Simulation summary

formula, space group, system, functional, result
Bi3AsS3, P21/m, "neutral As vacancy, 28-atom cell", HSE06, calculated HOMO-LUMO energy gap ΔEHL 0.000 eV
YNiSi, #109, -, r2SCAN, unit-cell parameter a 3.997 Å; c 13.55 Å
La2AgCu, #26, -, HSE06, calculated band gap 0.00 eV
Mn2FeC6N6, #162, -, DD-r2SCANH, calculated widest DOS gap near the Fermi level EF 5.271 eV; calculated HOMO-LUMO energy gap ΔEHL 5.271 eV; largest atomic spin magnetic moment 4.537 Bohr magnetons
CuHg2GaSe4, #121, "point defect Vac_Se⁰, 32-atom simulation cell, with respect to the elemental phases", r2SCAN, formation enthalpy 2.02 eV
V2Pt3Pd, #65, "(0 1 0) facet, 11.4 Å thick film", r2SCAN, calculated band gap 0.00 eV
LaNiBi, F-43m, -, BLYP, B0 60 GPa
CaAgAl6, #123, "point defect Ga_Al (4-fold site), site fraction 1/24", SevenNet-l3i5 (machine-learned potential), substitution energy E_sub -0.11 eV
Pt12GaSn3, #123, "point defect Pd_Pt (site 2 of 5), site fraction 1/24", PET-OMAD-S (machine-learned potential), substitution energy E_sub -0.26 eV
α-ThSi2-type calcium disilicide, -, "point defect Sr_Ca, site fraction 1/18", HSE06, electronic DOS in a window of about ±0.4 eV centered on the Fermi energy 0.235 states/eV per atom
Zr5Pb3O, #193, "point defect Pb_Zr⁰ (17-fold site), 36-atom supercell", r2SCAN-L, electronic DOS in a window of about ±0.4 eV centered on the Fermi energy 0.520 states/eV per atom
MgCu2P2O8, #1, "point defect As_P (site 2 of 2), site fraction 1/8", BEEF-vdW, total magnetic moment per cell 0.001 Bohr magnetons; largest atomic spin magnetic moment 0.609 Bohr magnetons